Computed values

Task: estimate the r2SCAN+rVV10 result for a random substitutional alloy of CdSn₀.₉Si₀.₁P₂ (I4̄2d, tetragonal).
Answer: mixing energy 4.5 meV per atom, alloy interaction parameter 0.199 eV per shared site, theoretical density 4.76 g/cm3 and relative volume deviation from Vegard's law 0.0 %

Q: What does r2SCAN give for a random alloy of Pt3Ge0.25Ga0.75 (I4/mcm)?
A: The mixing energy is -4.5 meV per atom, the alloy interaction parameter is -0.096 eV per shared site, the theoretical density is 18.1 g/cm3 and the relative volume deviation from Vegard's law is 0.0 %.

Task: estimate the r2SCAN+rVV10 result for a random substitutional alloy of Cd₀.₉₇₉Sr₀.₀₂₁S (P6₃mc, hexagonal).
Answer: mixing energy 6.4 meV per atom, alloy interaction parameter 0.626 eV per shared site, theoretical density 4.74 g/cm3 and relative volume deviation from Vegard's law 0.0 %

Q: What does r2SCAN+rVV10 give for a random substitutional alloy of (Bi₀.₉₅₈₅V₀.₀₄₁₅)₂Te₃ (R3̄m, rhombohedral)?
A: The mixing energy is 3.5 meV per atom, the alloy interaction parameter is 0.219 eV per shared site, the net spin magnetization is 0.03 μB per atom, the theoretical density is 7.54 g/cm3 and the relative volume deviation from Vegard's law is 0.2 %.

Q: What does r2SCAN+U give for a random alloy of Ni0.333Cu0.667Nb2O6 (Pbcn)?
A: The mixing energy is 0.8 meV per atom, the alloy interaction parameter is 0.031 eV per shared site, the net spin magnetization is 0.15 μB per atom, the theoretical density is 5.61 g/cm3 and the relative volume deviation from Vegard's law is 0.1 %.

Task: estimate the r2SCAN result for a random alloy of Lu0.75Bi0.25VO4 (I41/amd).
Answer: mixing energy 4.9 meV per atom, alloy interaction parameter 0.157 eV per shared site, theoretical density 6.29 g/cm3 and relative volume deviation from Vegard's law 0.0 %

Q: What does r2SCAN+rVV10 give for a random substitutional alloy of Cd₀.₈₇₅Cr₀.₁₂₅Se (P6₃mc, hexagonal)?
A: The mixing energy is 21.3 meV per atom, the alloy interaction parameter is 0.390 eV per shared site, the net spin magnetization is 0.25 μB per atom, the theoretical density is 5.50 g/cm3 and the relative volume deviation from Vegard's law is -0.1 %.

Task: estimate the r2SCAN result for a random alloy of Ga1.75Ag0.25O3 (C2/m).
Answer: mixing energy 44.0 meV per atom, alloy interaction parameter 1.006 eV per shared site, net spin magnetization 0.00 μB per atom, theoretical density 6.07 g/cm3 and relative volume deviation from Vegard's law -0.1 %

Q: What does r2SCAN give for a random substitutional alloy of CuAl₀.₁₂₅In₀.₈₇₅S₂ (I4̄2d, tetragonal)?
A: The mixing energy is 4.0 meV per atom, the alloy interaction parameter is 0.146 eV per shared site, the theoretical density is 4.61 g/cm3 and the relative volume deviation from Vegard's law is 0.0 %.

Task: estimate the r2SCAN result for a random substitutional alloy of Nb₀.₅Mn₀.₅NiP (Pnma, orthorhombic).
Answer: mixing energy 14.3 meV per atom, alloy interaction parameter 0.171 eV per shared site, theoretical density 7.23 g/cm3 and relative volume deviation from Vegard's law 1.1 %

Task: estimate the r2SCAN result for a random alloy of Al4C2.875Si0.125 (R-3m).
Answer: mixing energy 62.7 meV per atom, alloy interaction parameter 3.664 eV per shared site, theoretical density 2.93 g/cm3 and relative volume deviation from Vegard's law 0.3 %

Q: What does r2SCAN give for a random substitutional alloy of Y₂.₅Sc₂.₅Ge₃ (P6₃/mcm, hexagonal)?
A: The mixing energy is 32.5 meV per atom, the alloy interaction parameter is 0.208 eV per shared site, the theoretical density is 5.05 g/cm3 and the relative volume deviation from Vegard's law is 0.7 %.

Q: What does r2SCAN+rVV10 give for a random substitutional alloy of Pb₀.₉₃₈Ni₀.₀₆₂S (Fm3̄m, cubic)?
A: The mixing energy is 35.4 meV per atom, the alloy interaction parameter is 1.208 eV per shared site, the net spin magnetization is 0.00 μB per atom, the theoretical density is 7.41 g/cm3 and the relative volume deviation from Vegard's law is 1.9 %.

Q: What does r2SCAN give for a random substitutional alloy of Nb₁.₅Mo₁.₅B₂ (P4/mbm, tetragonal)?
A: The mixing energy is -18.5 meV per atom, the alloy interaction parameter is -0.123 eV per shared site, the theoretical density is 8.44 g/cm3 and the relative volume deviation from Vegard's law is -0.1 %.

Task: estimate the r2SCAN result for a random substitutional alloy of Ti₃ScCo₄Ge₇ (I4/mmm, tetragonal).
Answer: mixing energy 3.1 meV per atom, alloy interaction parameter 0.061 eV per shared site, net spin magnetization 0.00 μB per atom, theoretical density 7.36 g/cm3 and relative volume deviation from Vegard's law -0.2 %

Q: What does r2SCAN give for a random substitutional alloy of SrHf₀.₈₇₅Zr₀.₁₂₅O₃ (I4/mcm, tetragonal) (remark: The cell didn't keep the structure that is given, since the atoms of one kind of site moved 0.35 Å together, so its values are those of a distorted form)?
A: The mixing energy is -3.5 meV per atom, the alloy interaction parameter is -0.159 eV per shared site, the theoretical density is 7.34 g/cm3 and the relative volume deviation from Vegard's law is 0.0 %.

Task: estimate the r2SCAN result for a random substitutional alloy of Ni₀.₇₃₃Fe₀.₂₆₇Al (Pm3̄m, cubic).
Answer: mixing energy -1.5 meV per atom, alloy interaction parameter -0.016 eV per shared site, theoretical density 5.98 g/cm3 and relative volume deviation from Vegard's law -1.5 %

Q: What does r2SCAN+rVV10 give for a random alloy of Sb1.917Rh0.083Se3 (Pnma)?
A: The mixing energy is 5.9 meV per atom, the alloy interaction parameter is 0.372 eV per shared site, the theoretical density is 5.79 g/cm3 and the relative volume deviation from Vegard's law is 0.0 %.

Q: What does r2SCAN give for a random substitutional alloy of Sc₃InN₀.₅C₀.₅ (Pm3̄m, cubic)?
A: The mixing energy is -6.2 meV per atom, the alloy interaction parameter is -0.124 eV per shared site, the theoretical density is 4.79 g/cm3 and the relative volume deviation from Vegard's law is 0.0 %.

Q: What does r2SCAN+rVV10 give for a random substitutional alloy of Pb₀.₆₂₂Sn₀.₃₇₈Se (Fm3̄m, cubic)?
A: The mixing energy is 4.1 meV per atom, the alloy interaction parameter is 0.035 eV per shared site, the theoretical density is 7.43 g/cm3 and the relative volume deviation from Vegard's law is 0.5 %.

Q: What does r2SCAN+rVV10 give for a random substitutional alloy of CdTeSe (Se content 62.9%) (F4̄3m, cubic)?
A: The mixing energy is 9.3 meV per atom, the alloy interaction parameter is 0.079 eV per shared site, the theoretical density is 5.69 g/cm3 and the relative volume deviation from Vegard's law is -0.2 %.

Q: What does r2SCAN give for a random substitutional alloy of Ca₀.₈₇₅Sr₀.₁₂₅SnO₃ (Pnma, orthorhombic)?
A: The mixing energy is 4.8 meV per atom, the alloy interaction parameter is 0.219 eV per shared site, the theoretical density is 5.66 g/cm3 and the relative volume deviation from Vegard's law is 0.1 %.

Task: estimate the r2SCAN+rVV10 result for a random alloy of Pb0.933Sn0.067Se (Fm-3m).
Answer: mixing energy 1.1 meV per atom, alloy interaction parameter 0.035 eV per shared site, theoretical density 8.08 g/cm3 and relative volume deviation from Vegard's law 0.1 %

Task: estimate the r2SCAN result for a random substitutional alloy of Bi₁₂Ti₀.₆₆₇Sn₀.₃₃₃O₂₀ (I23, cubic).
Answer: mixing energy 0.0 meV per atom, alloy interaction parameter 0.003 eV per shared site, theoretical density 8.99 g/cm3 and relative volume deviation from Vegard's law 0.0 %

Q: What does r2SCAN give for a random substitutional alloy of Al₃.₅Rh₀.₅C₃ (R3̄m, rhombohedral) (remark: Its Rh was calculated without spin, though such an ion may have a moment. In our three tests the state with spin was the lower, so these values may be a wrong state's)?
A: The mixing energy is 113.3 meV per atom, the alloy interaction parameter is 1.813 eV per shared site, the theoretical density is 3.71 g/cm3 and the relative volume deviation from Vegard's law is 0.8 %.

Task: estimate the r2SCAN+U result for a random alloy of Ni0.25Co0.75Ta2O6 (P42/mnm).
Answer: mixing energy 0.1 meV per atom, alloy interaction parameter 0.005 eV per shared site, theoretical density 8.33 g/cm3 and relative volume deviation from Vegard's law 0.0 %

Task: estimate the r2SCAN result for a random substitutional alloy of Sc₀.₇₃₃Ca₀.₂₆₇Si (Cmcm, orthorhombic).
Answer: mixing energy 65.7 meV per atom, alloy interaction parameter 0.672 eV per shared site, theoretical density 3.08 g/cm3 and relative volume deviation from Vegard's law -0.6 %

Task: estimate the r2SCAN result for a random substitutional alloy of (Sc₀.₆₅In₀.₃₅)₂Ge₂O₇ (C2/m, monoclinic) (remark: The cell didn't keep the structure that is given, since the atoms of one kind of site moved 0.09 Å together, so its values are those of a distorted form).
Answer: mixing energy 0.4 meV per atom, alloy interaction parameter 0.011 eV per shared site, theoretical density 4.74 g/cm3 and relative volume deviation from Vegard's law -0.1 %

Task: estimate the r2SCAN+rVV10 result for a random substitutional alloy of Ge₀.₈₇₅Pd₀.₁₂₅S (Pnma, orthorhombic) (remark: The cell didn't keep the structure that is given, since its atoms moved up to 1.1 Å from their sites, so its values are those of a distorted form).
Answer: mixing energy 37.1 meV per atom, alloy interaction parameter 0.679 eV per shared site, net spin magnetization 0.00 μB per atom, theoretical density 4.37 g/cm3 and relative volume deviation from Vegard's law 1.6 %

Q: What does r2SCAN+rVV10 give for a random substitutional alloy of As₂S₁.₅Se₁.₅ (P2₁/c, monoclinic)?
A: The mixing energy is 3.1 meV per atom, the alloy interaction parameter is 0.020 eV per shared site, the theoretical density is 4.21 g/cm3 and the relative volume deviation from Vegard's law is 0.3 %.

Q: What does r2SCAN give for a random alloy of La3Ta0.2Sb0.8O7 (Cmcm)?
A: The mixing energy is -0.3 meV per atom, the alloy interaction parameter is -0.017 eV per shared site, the theoretical density is 6.65 g/cm3 and the relative volume deviation from Vegard's law is 0.0 %.

Task: estimate the r2SCAN result for a random substitutional alloy of MgZnO (Mg content 87.7%) (Fm3̄m, cubic).
Answer: mixing energy -1.4 meV per atom, alloy interaction parameter -0.025 eV per shared site, theoretical density 4.03 g/cm3 and relative volume deviation from Vegard's law 0.0 %